compound & symmetry & case & theory & theoretical direct gap E$_{g}$,dir [eV] & experimental value \\
\hline
TiO$_{2}$-II & Pbcn & uniaxial [001] strain of +0.5% & r²SCAN & 3.056 & unstrained TiO2 (anatase, I41/amd): smallest direct gap = 3.5 eV \\